We ran r2SCAN+rVV10 on r2SCAN geometries on interstitial Sb in a-Si:H with 10 at.% H (mean over cells' lowest sites) (remark: not checked against measurements; a learned potential made the glass; a charge between them is left out, as it didn't stay on the guest) and found that its transition level ε(+1/−1) measured from the VBM is 0.61 eV. We ran PBEsol on rescaled r2SCAN geometries on a free-standing 1.17 nm thick (001) film of TaAs (I41md) (8 atomic layers, unlike faces with the top one Ta-terminated, with 8.4 H atoms/nm² adsorbed in an ordered layer on the top face, 300 K, current along the less conductive in-plane <100> axis) (remark: not checked against measurements) and found that its width-normalised ballistic conductance for a chemical potential shift of -0.2 eV is 4.79 G₀/nm, its width-normalised ballistic conductance for a chemical potential shift of -0.1 eV is 4.56 G₀/nm, its width-normalised ballistic conductance for a chemical potential shift of +0.1 eV is 3.89 G₀/nm and its width-normalised ballistic conductance for a chemical potential shift of +0.2 eV is 2.66 G₀/nm. We ran r2SCAN molecular dynamics on one impact of a neutral 35 eV Ar atom on monolayer of WSe2 (incident along the normal, aimed at a point 0.1 Å from the middle of the widest gap between the top atoms, on a line that passes 1.81 Å from Se at the top and 1.94 Å from Se at the top, slab at 0 K, depths below the host's highest atom, negative above it) (remark: one trajectory, not a mean) and found that its kinetic energy (KE) of the substrate atoms at a simulation time of 1 fs is 0.00 eV, its kinetic energy (KE) of the substrate atoms at a simulation time of 6 fs is 0.00 eV, its kinetic energy (KE) of the substrate atoms at a simulation time of 11 fs is 0.00 eV, its kinetic energy (KE) of the substrate atoms at a simulation time of 16.2 fs is 0.04 eV, its kinetic energy (KE) of the substrate atoms at a simulation time of 21.7 fs is 0.46 eV and its kinetic energy (KE) of the substrate atoms at a simulation time of 22.9 fs is 0.69 eV. When a surface W atom (bonded to 10 W, and to F of the adsorbate; 0.1 Å above the adsorbate-free surface's top heavy atom; one of 3 alike) beside intact adsorbed WF6 on clean W(110) surface (coverage 0.88 per nm²) is calculated with PBEsol ΔSCF on r2SCAN+rVV10 geometries (remark: its lab check passed, but had no case like this; at best metastable, as a reacted form is lower), the binding energy of the W 4f7/2 photoemission line (zero at the Fermi level, calibrated using one measured line) is 31.52 eV and the W 4f7/2 CLS relative to the substrate component is 0.13 eV.